Crystal; Case; Functional; Remark; Result
gaseous C2F; name: fluoroethynyl radical; ωB97X-D3(BJ); -; "C-C distance 1.281 Å; C-F bond length 1.265 Å; C-C-F angle 172 degrees"
gaseous CHF2CH2⁺; singlet, rearranged, cation of: 2,2-difluoroethyl radical; ωB97X-D3(BJ); -; "C-C distance 1.450 Å; shortest C-H distance 1.090 Å; shortest C-F distance 1.250 Å"
gaseous CF2=CH⁺; triplet, cation of: 2,2-difluorovinyl radical; ωB97X-D3(BJ); a ground state's spin is unsure; "C-C distance 1.401 Å; C-H bond length 1.087 Å; C-F bond length 1.261 Å"
gaseous C2H; name: ethynyl radical; ωB97X-D3(BJ); -; "C-C distance 1.200 Å; C-H bond length 1.067 Å; C-C-H angle 180 degrees"
gaseous CH2FCH2⁻; singlet, in loosely held pieces, anion of: 2-fluoroethyl radical; ωB97X-D3(BJ); -; "C-C distance 1.331 Å; shortest C-H distance 1.088 Å; shortest C-F distance 2.871 Å"
gaseous C2H3⁺; singlet, cation of: vinyl radical; ωB97X-D3(BJ); -; "C-C distance 1.254 Å; shortest C-H bond length 1.085 Å; longest C-H bond length 1.101 Å"
gaseous CMe2; name: dimethylcarbon; ωB97X-D3(BJ); a ground state's spin is unsure; "C-C distance (center to ligand) 1.472 Å; C-C-C angle (at the central atom) 112 degrees"
gaseous CMe⁻; triplet, anion of: methylcarbon; ωB97X-D3(BJ); -; C-C distance 1.516 Å
gaseous CMe⁺; singlet, cation of: methylcarbon; ωB97X-D3(BJ); -; C-C distance 1.359 Å